Calculated properties

O-site Se in rutile stannic oxide (#136) (charge q = 0, with off-site relaxation of Se, n_def = 1×10²⁰ cm⁻³) was studied in HSE06 (partly with r2SCAN force constants) + T-matrix and Boltzmann transport (remark: the same calculation in r2SCAN missed its lab check), where its mean inverse phonon lifetime at 1.5 THz from the defect mass difference alone equals 0.24 ns⁻¹, its mean inverse phonon lifetime at 2 THz from the defect mass difference alone equals 0.91 ns⁻¹, its mean inverse phonon lifetime at 3 THz from the defect mass difference alone equals 17 ns⁻¹, its mean inverse phonon lifetime at 4 THz from the defect mass difference alone equals 14 ns⁻¹, its mean inverse phonon lifetime at 6 THz from the defect mass difference alone equals 25 ns⁻¹ and its mean inverse phonon lifetime at 8 THz from the defect mass difference alone equals 25 ns⁻¹.
Sb-site H in zinc-blende aluminum antimonide (charge state 0, off-center H resembling a vacancy-interstitial pair, defect density 1e20 cm⁻³) was studied in r2SCAN + T-matrix and Boltzmann transport (remark: this method missed its lab check; rough, as an atom is too loosely held to be harmonic), where its mean inverse phonon lifetime at 0.5 THz from the defect mass difference alone equals 0.062 ns⁻¹, its mean inverse phonon lifetime at 1 THz from the defect mass difference alone equals 0.95 ns⁻¹, its mean inverse phonon lifetime at 1.5 THz from the defect mass difference alone equals 5.3 ns⁻¹, its mean inverse phonon lifetime at 2 THz from the defect mass difference alone equals 19 ns⁻¹ and its mean inverse phonon lifetime at 3 THz from the defect mass difference alone equals 78 ns⁻¹.
In-site W in zinc-blende indium(III) phosphide (1 × 10²⁰ cm⁻³ neutral defects, each with 1 unpaired spin) was studied in r2SCAN + T-matrix and Boltzmann transport (remark: this method missed its lab check; leaves out scattering by the defect's spin or reorientation; sensitive to a small gap between the defect's levels), where its mean inverse phonon lifetime at 0.5 THz from the defect mass difference alone equals 0.020 ns⁻¹, its mean inverse phonon lifetime at 1 THz from the defect mass difference alone equals 0.60 ns⁻¹, its mean inverse phonon lifetime at 1.5 THz from the defect mass difference alone equals 15 ns⁻¹, its mean inverse phonon lifetime at 2 THz from the defect mass difference alone equals 21 ns⁻¹ and its mean inverse phonon lifetime at 3 THz from the defect mass difference alone equals 11 ns⁻¹.
Within PBEsol (partly with r2SCAN force constants) + T-matrix and Boltzmann transport, W on Ge's site in zinc-blende GeSi (F-43m) (ordered model, charge -2, no free-carrier scattering, 1e20 defects/cm³) (remark: the same calculation in r2SCAN missed its lab check on dopants that give free carriers; from a small supercell, whose images affect the defect strongly; the real, disordered material conducts heat much less well) is found to have a mean inverse phonon lifetime at 0.5 THz from the defect mass difference alone of 0.030 ns⁻¹, a mean inverse phonon lifetime at 1 THz from the defect mass difference alone of 0.67 ns⁻¹, a mean inverse phonon lifetime at 1.5 THz from the defect mass difference alone of 7.6 ns⁻¹, a mean inverse phonon lifetime at 2 THz from the defect mass difference alone of 110 ns⁻¹, a mean inverse phonon lifetime at 3 THz from the defect mass difference alone of 32 ns⁻¹ and a mean inverse phonon lifetime at 4 THz from the defect mass difference alone of 31 ns⁻¹.
Ga-site W in monoclinic gallium(III) oxide (six-fold coordinated Ga site, charge +2, 1 unpaired spin, without free-carrier scattering, 1e20 cm⁻³) was studied in HSE06 (partly with r2SCAN force constants) + T-matrix and Boltzmann transport (remark: the same calculation in r2SCAN missed its lab check on dopants that give free carriers; leaves out scattering by the defect's spin or reorientation; the longest shear waves are probably too slow), where its mean inverse phonon lifetime at 1 THz from the defect mass difference alone equals 0.25 ns⁻¹.